Computed values

PtPdSi4 (R-3m), (11-20) surface, 4.1 Å film / MS-B86bl / near-Fermi-level density of states (DOS, window half-width ≈ 0.2 eV) 0.319 states/eV per atom
Ta2NbCN2(11-20) (P3m1), 8.9 Å slab / HSE (remark: doubtful: it includes the strain energy of another functional's geometry) / surface energy σ 3.08 J m-2